TlSe (space group I4/mcm), (101) face, 10.3-Å-thick slab by SCAN (remark: doubtful: the cells may differ in a second way, such as a distortion that only some of them made, so their differences needn't come from the stated change) => electron affinity χ 4.5 eV
Zn$_{3}$SiGe$_{2}$Cl$_{18}$, two-dimensional structure by HSE06@PBE => electron affinity χ 4.9 eV
ordered Zr$_{0.5}$Hf$_{0.5}$O$_{2}$ (space group P2$_{1}$/m), (010) face, 5.2-Å-thick slab by HSE06@PBE => electron affinity χ 1.9 eV
ordered W$_{0.5}$Mo$_{0.5}$S$_{0.5}$Te$_{1.5}$ (space group Pmc2$_{1}$), two-dimensional structure, 1-layer slab by LDA (remark: doubtful) => electron affinity χ 3.8 eV
wurtzite AlN, (10-10) face, 8.1-Å-thick slab by HSE06@PBE => electron affinity χ 2.8 eV; vs measured: AlN (P63mc): electron affinity = 1.9 eV
BP, film, in (110) orientation,, t ≈ 10 Å, outermost P atoms replaced with As by HSE06@PBE => electron affinity χ 4.3 eV
CrOCl (space group Pmmn), two-dimensional structure, 1-layer slab by LDA+U => electron affinity χ 5.4 eV
2H-ZnS, (11-20) face, 7.7-Å-thick slab by PBE => electron affinity χ 3.6 eV; vs measured: ZnS (zincblende, F-43m): electron affinity = 3.9 eV
NaAsF$_{6}$ (space group Fm-3m), (001) face, 4.0-Å-thick slab by PBEsol+D3 => electron affinity χ 4.4 eV
ZrSiO$_{4}$, film, in (110) orientation,, ~9 Å thick by HSE06@PBE => electron affinity χ 2.7 eV
In$_{3}$P$_{2}$Sb (space group Imm2), (100) face, 8.6-Å-thick slab by RPBE+D3 => electron affinity χ 3.7 eV
TaNbWSe4S2, sheet by r2SCAN (remark: doubtful) => electron affinity χ 5.4 eV
InBP$_{2}$, film, in (11-20) orientation,, thickness ≈ 7 Å, indices referred to the ordered cell by r2SCAN => electron affinity χ 4.2 eV
BeZnO$_{2}$ (space group I-42d), (110) face, 7.6-Å-thick slab by HSE06@PBE => electron affinity χ 3.3 eV
Ba2AgSb (space group Fm-3m), (110) surface, 8.7 Å film by PBEsol => electron affinity χ 2.8 eV
ordered Sn$_{0.5}$Ge$_{0.5}$Te (space group C2/m), (11-20) face, 4.3-Å-thick slab by PBEsol => electron affinity χ 3.9 eV
Zn$_{3}$SeTe$_{2}$ (space group P3m1), (11-20) face, 4.3-Å-thick slab by RPBE+D3 => electron affinity χ 2.9 eV
WSSe (space group P-3m1), sheet, 3 layers by PBE (remark: doubtful) => electron affinity χ 4.3 eV
ordered Ge$_{0.5}$Si$_{0.5}$O$_{2}$ (space group P2$_{1}$/c), (001) face, 9.4-Å-thick slab by PBEsol => electron affinity χ 4.6 eV
Ga$_{2}$NAs (space group P3m1), (11-20) face, 5.4-Å-thick slab by PBE => electron affinity χ 4.6 eV
GaAlO$_{3}$ (space group R3m), (11-20) face, 6.2-Å-thick slab by PBEsol => electron affinity χ 4.5 eV
MoSeTe, sheet by HSE06 (remark: doubtful) => electron affinity χ 4.0 eV
InAl$_{2}$P$_{3}$ (space group P3m1), (11-20) face, 8.0-Å-thick slab by PBE0@PBE => electron affinity χ 3.6 eV
beta-GaTe, two-dimensional structure, thickness of 3 layers by PBE+D3(BJ) => electron affinity χ 4.2 eV